DFT results

According to r2SCAN meta-GGA, zinc at the indium position in ordered Zr3In0.5Al0.5 (P4/mmm, No. 123) (1 in 4) has a density of states within about 0.4 eV of the Fermi energy of 0.836 states/eV per atom.
At the mBEEF level, ordered MgS0.2Te0.8(100) surface (I-4m2, No. 119) (9.0 Å film) (remark: doubtful: the cells may differ in a second way, such as a distortion that only some of them made, so their differences needn't come from the stated change) shows a calculated E_g (direct) of 3.160 eV.
At the DFT (PBEsol) level, a neutral vacant barium site in Ba2Zn3In2 (C2/m, No. 12) (28-atom cell) shows an average displacement of first-nearest-neighbor atoms away from the defect site of 0.006 Å and a largest displacement of a host atom of 0.307 Å.
According to MS2, CaHfZrIr2 (I-4m2, No. 119) has a density of states within about 0.4 eV of the Fermi energy of 0.619 states/eV per atom.
At the DFT (PBEsol) level, MnPt2Zn8(010) surface (Immm, No. 71) (10.5 Å film) (remark: not the ground state; doubtful) shows a spin polarisation near the Fermi level of -17.49 %.
According to LDA+U, manganese(II) fluorosulfate (MnS2O6F2) (P-3, No. 147) has a calculated electronic band gap of 4.32 eV.
At the r2SCAN+SOC level, Ta8Au(110) surface (I4/mmm, No. 139) (13.6 Å film) shows a work function φ of 4.79 eV.
According to HSE06 hybrid DFT, a neutral Pb-on-Ba antisite in BaPbO3 (Imma) (30-atom cell, from the pure elements) (remark: doubtful: it includes the strain energy of another functional's geometry) has an E_f of 4.41 eV.
At the r2SCAN meta-GGA level, Nb2Pd(100) surface (I4/mcm, No. 140) (9.5 Å film) shows a density of states within about 0.2 eV of the Fermi energy of 1.109 states/eV per atom.
According to DFT (PBEsol), Mn substituting for Pb (site 2 of 2) in Pb3O4 (Pbam) (1 in 12) (remark: doubtful: the moment doesn't fit the electron count, so bands are partly filled on this k-mesh) has a total magnetic moment per cell of 3.333 μB and a largest on-site spin moment of 2.910 μB.
According to r2SCAN meta-GGA, Hf2Ni2GaBi(100) surface (I-42d, No. 122) (8.5 Å film) has a specific surface energy of 1.84 J/m^2.
At the SOGGA level, fluorine at the oxygen position (4-fold site) in Rb2Li2ThO4 (C2/m, No. 12) (1 in 16) shows a calculated maximum gap around the Fermi energy of 2.924 eV and a calculated HOMO-LUMO gap of 0.000 eV.